Computed values

## Pb2SnSe3 (Immm), (100) surface, 8.5 Å film
DFT-PBEsol results
surface energy σ: 0.34 J m⁻²

## CoMn (P6̄m2, #187), (112̄0) facet, slab thickness = 7.3 Å
DFT-PBE results
remark: doubtful: it includes the strain energy of another functional's geometry
surface energy σ: 3.42 J m⁻²

## L12 Co₃Ta, (111) facet, slab thickness = 8.3 Å
DFT-PBE results
remark: doubtful: it includes the strain energy of another functional's geometry
surface energy σ: 2.79 J m⁻²

## WGeSi (Cmcm), (010) surface, 16.1 Å film
DFT-PBE results
surface energy σ: 1.82 J m⁻²

## ordered W₀.₆Mo₀.₄ (C2/m, #12), (001) facet, slab thickness = 14.9 Å
DFT-PBEsol results
surface energy σ: 3.67 J m⁻²

## CdClS₂Sb (Pnma, #62), (001) facet, slab thickness = 19.2 Å
DFT (LDA) results
surface energy σ: 0.48 J m⁻²

## NaYS₂ (sodium yttrium sulfide) (R3̄m, #166), (112̄0) facet, slab thickness = 6.0 Å
PET-OMAD-S (machine-learned potential) results
surface energy σ: 0.99 J m⁻²

## SnSb (tin antimonide) (Pmna, #53), (100) facet, slab thickness = 6.0 Å
PET-OMAD-S (machine-learned potential) results
surface energy σ: 0.28 J m⁻²

## Cd₂IP (P3m1, #156), (112̄0) facet, slab thickness = 10.9 Å
DFT-PBEsol results
surface energy σ: 0.26 J m⁻²

## GaInO₃ (R3c, #161), (112̄0) facet, slab thickness = 10.5 Å
PET-OMAD-S+D3(BJ) (machine-learned potential) results
surface energy σ: 1.64 J m⁻²

## AlGa₂N₃ (Imm2, #44), (100) facet, slab thickness = 6.3 Å
PBE+D3(BJ) results
remark: doubtful: it includes the strain energy of another functional's geometry
surface energy σ: 2.33 J m⁻²

## Pb₃SSe₂ (P3̄m1, #164), (112̄0) facet, slab thickness = 4.3 Å
DFT-PBEsol results
remark: doubtful: it includes the strain energy of another functional's geometry
surface energy σ: 0.33 J m⁻²

## ordered InP₀.₄As₀.₆ (R3m, #160), (112̄0) facet, slab thickness = 4.3 Å
DFT-PBE results
surface energy σ: 0.39 J m⁻²

## hexagonal zinc telluride (P6₃mc, #186), (112̄0) facet, slab thickness = 12.8 Å
DFT-PBEsol results
surface energy σ: 0.30 J m⁻²
measured: ZnTe (F-43m): surface energy = 0.56 J/m² ((110) face, fracture energy, fracture experiments)

## L12 Fe3Ni (Pm-3m), (111) surface, 10.0 Å film
PET-OMat-S (machine-learned potential) results
surface energy σ: 2.26 J m⁻²

## AgMg₂Zn (Fm3̄m, #225), (110) facet, slab thickness = 9.4 Å
DFT-r2SCAN results
surface energy σ: 0.84 J m⁻²

## AuITe (P2₁/c, #14), (001) facet, slab thickness = 7.1 Å
DFT-PBE results
remark: doubtful: it includes the strain energy of another functional's geometry
surface energy σ: 0.12 J m⁻²

## ordered chalcopyrite zinc tin diphosphide, (110) facet, slab thickness = 4.0 Å
DFT-PBEsol results
surface energy σ: 0.67 J m⁻²

## 3C-aluminium nitride, (110) facet, slab thickness = 4.6 Å
PBE+D3(BJ) results
remark: doubtful: it includes the strain energy of another functional's geometry
surface energy σ: 2.76 J m⁻²

## alpha-cristobalite SiO2 (P43212), (100) surface, 12.6 Å film
MACE-MPA-0 (machine-learned potential) results
surface energy σ: 1.79 J m⁻²
measured: SiO2 (amorphous): mean surface energy = 0.259 J/m² (296 K, heat of solution)

## KAsF6 (R-3), (11-20) surface, 7.4 Å film
PET-MAD-S 1.6+D3(BJ) (machine-learned potential) results
surface energy σ: 0.20 J m⁻²

## rock-salt SnAs (Fm-3m), (001) surface, 8.6 Å film
RPBE+D3 results
remark: doubtful: it includes the strain energy of another functional's geometry
surface energy σ: 0.58 J m⁻²

## InP (indium monophosphide), (110) facet, slab thickness = 10.4 Å
DFT-PBE results
remark: doubtful: it includes the strain energy of another functional's geometry
surface energy σ: 0.59 J m⁻²
measured: surface energy = 0.86 J/m² ((110) face, fracture surface energy)

## SnSiO4 (Cmmm), (010) surface, 16.3 Å film
DFT-PBEsol results
remark: doubtful: it includes the strain energy of another functional's geometry
surface energy σ: 1.29 J m⁻²